Compound; Space group; Case; Method; Remark; Result
InGaN2; Cm; -1.5% uniaxial strain along [100]; PBE; -; "first-shell In bond distance (max.) 2.202 Å; mean transverse strain ε_trans 0.406 %"
monoclinic In2GaN3; Cm; (010) biaxial strain, ε = -1%; PBEsol; -; "first-shell In bond distance (max.) 2.180 Å; strain along the (010) plane normal 0.860 %"
YIn2Ga9N12; P1; +1.5% biaxial strain in the (010) plane; PBE; -; "first-shell In bond distance (max.) 2.208 Å; strain along the (010) plane normal -1.082 %"
monoclinic In3NP2; Pm; (001) biaxial strain, ε = -0.8%; r2SCAN; doubtful: the result may have an error that comes from the set-up or the analysis; first-shell In bond distance (max.) 2.585 Å
monoclinic CuInTe2; C2/m; (100) biaxial strain, ε = +0.5%; PBE; -; "first-shell In bond distance (max.) 3.098 Å; strain along the (100) plane normal -0.516 %"
InCu7O4; P2/m; +1.5% uniaxial strain along [001]; PBE; -; "first-shell In bond distance (max.) 2.499 Å; mean transverse strain ε_trans -0.754 %"
Ni2InBi; Pmn21; +4.5% biaxial strain in the (010) plane; PBE; doubtful; first-shell In bond distance (max.) 2.913 Å
monoclinic In3GaAl2N6; Cm; (001) biaxial strain, ε = -2.4%; PBEsol; -; "first-shell In bond distance (max.) 2.193 Å; strain along the (001) plane normal 1.997 %"
orthorhombic In2GaBi3; C222; (100) biaxial strain, ε = +1.6%; PBEsol; -; "first-shell In bond distance (max.) 3.879 Å; strain along the (100) plane normal -1.186 %"
monoclinic Y3InGa3AlN8; Pm; under uniaxial strain of +3% in the [001] direction; PBE; -; "first-shell In bond distance (max.) 2.210 Å; mean transverse strain ε_trans -1.092 %"
In2ClI; Amm2; +1.2% biaxial strain in the (001) plane; rVV10; -; "first-shell In bond distance (max.) 3.782 Å; strain along the (001) plane normal -0.766 %"
orthorhombic In3P2As; C222; under uniaxial strain of +0.5% in the [010] direction; PBE; -; "first-shell In bond distance (max.) 2.658 Å; mean transverse strain ε_trans -0.170 %"
orthorhombic AuAg9In2; Cmmm; -; r2SCAN; -; first-shell In bond distance (max.) 3.008 Å
orthorhombic SrGa2In2; Imm2; (010) biaxial strain, ε = -2.4%; PBE; -; "first-shell In bond distance (max.) 2.919 Å; strain along the (010) plane normal 2.227 %"
monoclinic In4AlAs5; Cm; under uniaxial strain of +3% in the [010] direction; PBEsol; -; "first-shell In bond distance (max.) 2.651 Å; mean transverse strain ε_trans -0.854 %"
monoclinic AgIn; Pm; (001) biaxial strain, ε = +0.8%; r2SCAN; -; "first-shell In bond distance (max.) 4.002 Å; strain along the (001) plane normal -1.126 %"